First-principles data

The reaction GeH4 → GeH3* + H* (with the H going to the surface's N, opening one of the surface's Si-N bonds) on amorphous Si3N4 with 4.3 NH2 and 4.3 NH per nm² (1.16 nm² cell, gas at 10 Pa) was studied in transition-state theory on HSE06-D3(BJ)//r2SCAN+rVV10 (remark: r2SCAN+rVV10 missed its lab check on sticking probabilities; its edge-sharing tetrahedra may be unusually reactive; one patch of a glass that a learned potential made; the slab has a lower form), where its Ea(from adsorbed state, 250 °C) in the Arrhenius rate law equals 1.06 eV, its log10[k(250 °C)/s⁻¹] for the adsorbed precursor state reacting equals 1.9, its base-10 logarithm of the reverse rate coefficient in s⁻¹ at 250 °C equals 6.3 and its log10(forward TOF / s⁻¹) at 250 °C, without the back reaction equals -4.9.

Within transition-state theory on HSE06-D3(BJ)//r2SCAN+rVV10, the reaction [C6H13S]* + MoCl5 → Cl* + [C6H13S]MoCl4 at a full inhibitor layer of hexanethiol (bound by HexSH + OH* → C6H13S* + H2O; 4.5 per nm²) on OH-terminated amorphous Al2O3 (7.2 OH nm⁻²) (supercell area 1.11 nm², p_gas = 10 Pa) (remark: not checked against measurements; from a constrained structure, not a true saddle; its electronic state is in doubt; one patch of a glass that a learned potential made; the slab has a lower form; the top may be a constrained point on the way into the layer; with estimated vibrations) is found to have an Ea(from adsorbed state, 400 °C) in the Arrhenius rate law of 0.76 eV, a log10[k(400 °C)/s⁻¹] for the adsorbed precursor state reacting of 4.7 and a log10 of the reaction probability per surface collision at 400 °C of -8.7.

The reaction imidazole → N2C3H3* + H* (by N-H scission) on W (110), bare (supercell area 1.13 nm², p_gas = 10 Pa) was studied in transition-state theory on optB88-vdW//r2SCAN+rVV10 (remark: r2SCAN+rVV10 missed its lab check on sticking probabilities; with estimated vibrations), where its Ea(from adsorbed state, 250 °C) in the Arrhenius rate law equals 1.04 eV, its log10[k(250 °C)/s⁻¹] for the adsorbed precursor state reacting equals 3.8, its base-10 logarithm of the reverse rate coefficient in s⁻¹ at 250 °C equals 0.7 and its log10 of the reaction probability per surface collision at 250 °C equals 0.0.

Within transition-state theory on optB88-vdW//r2SCAN+rVV10, the reaction Mo(cht)(CO)3 → C10H7MoO3* + H* (by C-H scission, on the surface's metal atoms; Mo(cht)(CO)3 = tricarbonyl(cycloheptatriene)molybdenum) at a full inhibitor layer of acetic acid (bound by AcOH → C2H3O2* + ½ H2; 5.6 per nm²), less one molecule per cell, on bare TiN(100) (1.78 nm² cell, gas at 10 Pa) (remark: not checked against measurements; with estimated vibrations) is found to have an Ea(from adsorbed state, 250 °C) in the Arrhenius rate law of 2.43 eV, a log10[k(250 °C)/s⁻¹] for the adsorbed precursor state reacting of -10.3, a base-10 logarithm of the reverse rate coefficient in s⁻¹ at 250 °C of 11.7 and a log10 of the reaction probability per surface collision at 250 °C of -18.3.

Within transition-state theory on ωB97M-V//r2SCAN+rVV10, the reaction O-H* + Ru(EtCp)(dmpd) → O-Ru(EtCp)* + Hdmpd (Ru(EtCp)(dmpd) = (2,4-dimethylpentadienyl)(ethylcyclopentadienyl)ruthenium) at a full inhibitor layer of bis(dimethylamino)dimethylsilane (bound by SiMe2(NMe2)2 + H* → SiC4H12N* + C2H7N; 2.1 per nm²) on OH-terminated amorphous SiO2 (4.1 OH nm⁻²) (supercell area 1.45 nm², p_gas = 10 Pa) (remark: not checked against measurements; one patch of a glass that a learned potential made; the slab has a lower form; with estimated vibrations) is found to have an Ea(from adsorbed state, 250 °C) in the Arrhenius rate law of 1.24 eV, a log10[k(250 °C)/s⁻¹] for the adsorbed precursor state reacting of 1.5, a base-10 logarithm of the reverse rate coefficient in s⁻¹ at 250 °C of 9.7, a kB T² d ln k_des/dT for the gaseous product at 250 °C of 1.44 eV, a log10(k_des/s⁻¹) of the gaseous product at 250 °C of 5.8 and a log10 of the reaction probability per surface collision at 250 °C of -13.5.

Within transition-state theory on ωB97M-V//r2SCAN+rVV10, the reaction benzaldehyde → benzaldehyde* (bound by its C and its O) on OH-terminated amorphous HfO2 (6.7 OH nm⁻²) (supercell area 1.19 nm², p_gas = 10 Pa) (remark: r2SCAN+rVV10 missed its lab check on sticking probabilities; one patch of a glass that a learned potential made) is found to have an Ea(from adsorbed state, 250 °C) in the Arrhenius rate law of 0.64 eV, a log10[k(250 °C)/s⁻¹] for the adsorbed precursor state reacting of 6.1, a base-10 logarithm of the reverse rate coefficient in s⁻¹ at 250 °C of 11.9 and a log10(forward TOF / s⁻¹) at 250 °C, without the back reaction of 4.3.

Within transition-state theory on optB88-vdW//r2SCAN+rVV10, the reaction HfCl4 → HfCl3* + Cl* on Ir (111), bare (supercell area 1.02 nm², p_gas = 10 Pa) (remark: r2SCAN+rVV10 missed its lab check on sticking probabilities) is found to have an Ea(from adsorbed state, 250 °C) in the Arrhenius rate law of 0.42 eV, a log10[k(250 °C)/s⁻¹] for the adsorbed precursor state reacting of 9.3, a base-10 logarithm of the reverse rate coefficient in s⁻¹ at 250 °C of 11.8 and a log10(forward TOF / s⁻¹) at 250 °C, without the back reaction of 4.1.

The reaction Ge-H* + SiMe3(NMe2) → Ge-SiMe3* + HNMe2 (SiMe3(NMe2) = (dimethylamino)trimethylsilane) on H-terminated Ge(100)-(2×1), one H per surface dimer atom (supercell area 1.28 nm², p_gas = 10 Pa) was studied in transition-state theory on optB88-vdW//r2SCAN+rVV10 (remark: r2SCAN+rVV10 missed its lab check on sticking probabilities), where its Ea(from adsorbed state, 250 °C) in the Arrhenius rate law equals 0.92 eV, its log10[k(250 °C)/s⁻¹] for the adsorbed precursor state reacting equals 2.1, its base-10 logarithm of the reverse rate coefficient in s⁻¹ at 250 °C equals 2.6 and its log10 of the reaction probability per surface collision at 250 °C equals -9.9.

Within transition-state theory on r2SCAN+rVV10, the reaction MoO2Cl2 → MoOCl2* + O* at a full inhibitor layer of acetic acid (bound by AcOH → C2H3O* + O* + ½ H2; 3.9 per nm²) on Mo (110), bare (supercell area 1.54 nm², p_gas = 10 Pa) (remark: not checked against measurements; its electronic state is in doubt; with estimated vibrations) is found to have an Ea(from adsorbed state, 400 °C) in the Arrhenius rate law of 0.14 eV, a log₁₀ of the Arrhenius prefactor for the surface reaction starting from the adsorbed state, in s⁻¹, at 400 °C of 13.2, a log10[k(400 °C)/s⁻¹] for the adsorbed precursor state reacting of 12.1, a base-10 logarithm of the reverse rate coefficient in s⁻¹ at 400 °C of 8.0 and a log10(forward TOF / s⁻¹) at 400 °C, without the back reaction of 4.2.

The reaction RuO4 → RuO3* + O* on bare tetragonal W2N(001), of the β-Mo2N type (supercell area 1.46 nm², p_gas = 10 Pa) was studied in transition-state theory on optB88-vdW//r2SCAN+rVV10 (remark: r2SCAN+rVV10 missed its lab check on sticking probabilities; a higher saddle may lie on the way; its electronic state is in doubt; other bonds change too; the saddle may be that of another motion; the slab has a lower form), where its Ea(from adsorbed state, 250 °C) in the Arrhenius rate law equals 0.86 eV, its log10[k(250 °C)/s⁻¹] for the adsorbed precursor state reacting equals 5.4 and its log10(forward TOF / s⁻¹) at 250 °C, without the back reaction equals 4.2.

The reaction Hf(OtBu)4 → C16H35HfO4* + H* (by C-H scission; Hf(OtBu)4 = tetrakis(tert-butoxo)hafnium) at a full inhibitor layer of butanethiol (bound by BuSH → C4H9S* + ½ H2; 5.7 per nm²), less one molecule per cell, on bare Ru(0001) (1.57 nm² cell, gas at 10 Pa) was studied in transition-state theory on optB88-vdW//r2SCAN+rVV10 (remark: not checked against measurements; with estimated vibrations), where its Ea(from adsorbed state, 250 °C) in the Arrhenius rate law equals 1.94 eV, its log10[k(250 °C)/s⁻¹] for the adsorbed precursor state reacting equals -7.3, its base-10 logarithm of the reverse rate coefficient in s⁻¹ at 250 °C equals 9.7 and its log10 of the reaction probability per surface collision at 250 °C equals -18.2.

The reaction [C4H9S]* + HfCl4 → Cl* + [C4H9S]HfCl3 at a full inhibitor layer of butanethiol (bound by BuSH → C4H9S* + H*; 4.4 per nm²), less one molecule per cell, on bare (010) surface plane of NiSi (Pnma indexing, shortest cell edge along b) (supercell area 1.13 nm², p_gas = 10 Pa) was studied in transition-state theory on rev-vdW-DF2//r2SCAN+rVV10 (remark: not checked against measurements; from a constrained structure, not a true saddle; the reference layer relaxed to a lower form; the slab has a lower form; with estimated vibrations), where its Ea(from adsorbed state, 250 °C) in the Arrhenius rate law equals 0.58 eV, its log10[k(250 °C)/s⁻¹] for the adsorbed precursor state reacting equals 7.5 and its log10 of the reaction probability per surface collision at 250 °C equals -7.4.

Within transition-state theory on ωB97M-V//r2SCAN+rVV10, the reaction Si-H* + BuPO3H2 → Si-O2P(OH)Bu* + H2 (BuPO3H2 = butylphosphonic acid) on H-terminated Si(100)-(2×1), one H per surface dimer atom (supercell area 1.18 nm², p_gas = 10 Pa) (remark: r2SCAN+rVV10 missed its lab check on sticking probabilities) is found to have an Ea(from adsorbed state, 250 °C) in the Arrhenius rate law of 1.01 eV, a log10[k(250 °C)/s⁻¹] for the adsorbed precursor state reacting of 2.0, a base-10 logarithm of the reverse rate coefficient in s⁻¹ at 250 °C of -4.3 and a log10 of the reaction probability per surface collision at 250 °C of -9.9.

The reaction O-H* + Mo(cht)(CO)3 → O-Mo(CO)3(cht·H)* (Mo(cht)(CO)3 = tricarbonyl(cycloheptatriene)molybdenum) on OH-terminated amorphous TiO2 (4.1 OH nm⁻²) (supercell area 1.46 nm², p_gas = 10 Pa) was studied in transition-state theory on ωB97M-V//r2SCAN+rVV10 (remark: r2SCAN+rVV10 missed its lab check on sticking probabilities; one patch of a glass that a learned potential made), where its Ea(from adsorbed state, 250 °C) in the Arrhenius rate law equals 1.00 eV, its log10[k(250 °C)/s⁻¹] for the adsorbed precursor state reacting equals 2.2, its base-10 logarithm of the reverse rate coefficient in s⁻¹ at 250 °C equals 3.8 and its log10(forward TOF / s⁻¹) at 250 °C, without the back reaction equals -2.6.

The reaction Ru(tmm)(CO)3 → Ru(tmm)(CO)2* + CO (Ru(tmm)(CO)3 = tricarbonyl(trimethylenemethane)ruthenium) at a full inhibitor layer of (dimethylamino)trimethylsilane (bound by SiMe3(NMe2) + H* → SiC3H9* + C2H7N; 2.5 per nm²) on amorphous Si2N2O (1.7 NH2/nm², 3.4 OH/nm², 3.4 NH/nm²) (supercell area 1.18 nm², p_gas = 10 Pa) was studied in transition-state theory on optB88-vdW//r2SCAN+rVV10 (remark: not checked against measurements; a spectator ligand has slipped on or left its metal; from a constrained structure, not a true saddle; its edge-sharing tetrahedra may be unusually reactive; one patch of a glass that a learned potential made; the slab has a lower form; with estimated vibrations), where its Ea(from adsorbed state, 250 °C) in the Arrhenius rate law equals 2.65 eV, its log10[k(250 °C)/s⁻¹] for the adsorbed precursor state reacting equals -11.8, its base-10 logarithm of the reverse rate coefficient in s⁻¹ at 250 °C equals 11.2 and its log10 of the reaction probability per surface collision at 250 °C equals -24.7.

Within transition-state theory on r2SCAN+rVV10, the reaction Ru(tmm)(CO)3 → Ru(tmm)(CO)2* + CO (Ru(tmm)(CO)3 = tricarbonyl(trimethylenemethane)ruthenium) at a full inhibitor layer of acetic acid (bound by AcOH + OH* → C2H3O2* + H2O; 3.9 per nm²) on amorphous Ta2O5 with 4.7 OH per nm² (1.27 nm² cell, gas at 10 Pa) (remark: not checked against measurements; an unconfirmed saddle; one patch of a glass that a learned potential made; the reference layer relaxed to a lower form; the slab has a lower form; with estimated vibrations) is found to have an Ea(from adsorbed state, 250 °C) in the Arrhenius rate law of 1.77 eV, a log₁₀ of the Arrhenius prefactor for the surface reaction starting from the adsorbed state, in s⁻¹, at 250 °C of 13.2, a log10[k(250 °C)/s⁻¹] for the adsorbed precursor state reacting of -3.9, a base-10 logarithm of the reverse rate coefficient in s⁻¹ at 250 °C of 9.0 and a log10 of the reaction probability per surface collision at 250 °C of -14.1.